{"formula": "zircon-type ZrSiO4", "case": "interstitial germanium atom (Ge_i), in the lowest form on its migration path", "xc": "PBEsol", "remark": "a rival form or path lies close; not checked against measurements", "defect relaxation volume for q = 0 [Å^3]": 13.0}
{"formula": "non-crystalline In–Ga–Zn oxide with [In]:[Ga]:[Zn] = 5:1:3", "case": "O vacancy (charge +1; the missing O was bonded to 3 In and 1 Zn; nearest metals Zn at 1.9 Å, In at 2.1 Å, In at 2.2 Å, In at 2.8 Å and Zn at 3.0 Å)", "xc": "HSE06", "remark": "not checked against measurements; a learned potential made the glass; it may ionize in a larger cell", "ΔE vs. the mean of the q+1 and q−1 charge states (state q never stable if ΔE > 0) [eV]": 0.85}
{"formula": "alpha-quartz SiO2", "sg": "P3_221", "case": "interstitial iridium atom (Ir_i), charge +2, spin 1/2, about C1 symmetry, nucleus: O with 2 Si at 1.68 Å and 1 Ir at 2.01 Å, 2.01 Å from the atom with the most spin", "xc": "PBEsol on HSE06 geometries", "¹⁷O isotropic hyperfine coupling constant [MHz]": -3.51, "¹⁷O anisotropic HFCC A_aniso (A∥ = A_iso + 2A_aniso) [MHz]": -2.87, "CQ(¹⁷O) [MHz]": 6.49, "net unpaired spin inside the atomic Voronoi polyhedron [electrons]": 0.024}
{"formula": "ZnSe:In (F-43m, [In] = 1.4×10²¹ cm⁻³, 6.25% of the Zn sublattice)", "case": "periodic array of neutral dopants, at the undoped r2SCAN lattice, no spin-orbit coupling", "xc": "TASK on r2SCAN geometries", "remark": "not checked against measurements", "calculated energy gap of the pure host crystal [eV]": 2.808}
{"formula": "a-Zr2Al2O7", "case": "one triplet O2 molecule, at one cell's lowest site, centred 1.73 Å from the nearest atom of the undisturbed glass, closest contact O to O 2.46 Å", "xc": "r2SCAN+rVV10", "remark": "not checked against measurements; a learned potential made the glass; bonds of the glass change; the search can miss sites where the gas takes an electron or reacts", "E_sol (vs. free gas, < 0 if bound) [eV]": 0.58, "ZPE correction to E_sol [eV]": 0.05}
{"formula": "Ru at the Σ13 (320)[001] STGB in fcc Cu", "case": "one solute atom per 0.69 nm²", "xc": "r2SCAN", "remark": "only its sign was checked against measurements", "Rice-Wang embrittlement energy per solute atom, signed negative for embrittlers and positive for cohesion enhancers, solute not redistributed after cleavage [eV]": 0.88, "solute-induced change in work of separation, without solute migration to a more stable surface site [J/m²]": 0.20}
{"formula": "hydroxylated anatase TiO2(001), with 4.7 terminal OH per nm²", "case": "surface Ti atom (bonded to 4 O, and to O of the adsorbate; 1.5 Å below the adsorbate-free surface's top heavy atom) beside the adsorbed product of the step OH* + EtOH → OEt* + H2O, coverage 0.78 per nm²", "xc": "HSE06 ΔSCF on r2SCAN+rVV10 geometries", "remark": "the real surface's full reconstruction is left out; its calibration, in a metal, may not carry over; the product may have lower forms; less sure for a transition metal in a compound", "Ti 2p3/2 core ionization energy (relative to the vacuum level of the surface with no adsorbate, calibrated using one experimental peak) [eV]": 463.41}
{"formula": "IrF6* on C2H5-precovered Ir(111), 4.8 C2H5 nm⁻²", "case": "1.03 nm² cell", "xc": "r2SCAN+rVV10//rev-vdW-DF2", "remark": "the same calculation in rev-vdW-DF2 missed its lab check on clean surfaces", "Ead (negative = bound) [eV]": -3.18, "adsorption energy relative to that on the clean surface (positive = destabilized) [eV]": -0.27}